Compound & Space group & System & Functional & Result \\
\hline
La$_{2}$Rh$_{3}$Sn$_{5}$(110) surface & Ibam, no. 72 & RhSn-terminated, with 2 Sn beneath and, on the other side, La-terminated, with Rh beneath & r²SCAN & surface energy γ̄ (mean of top and bottom surfaces) 1.20 J/m^2; mean direction-averaged surface stress (tensile positive) 1.7 N/m \\
LiCe$_{2}$Br$_{6}$ & C2/m, no. 12 & - & r2SCAN+rVV10 & distance to the convex hull 65 meV per atom; atomisation energy per atom 4.10 eV per atom; mass per unit volume 4.59 g/cm3 \\
ZrNb$_{3}$C$_{4}$ & R$\bar{3}$m, no. 166 & - & r²SCAN & formation energy per atom -0.7 eV per atom \\
SnGe$_{2}$As$_{3}$ & C2/m, no. 12 & - & HSE & theoretical E$_{g}$ (monolayer) 1.81 eV \\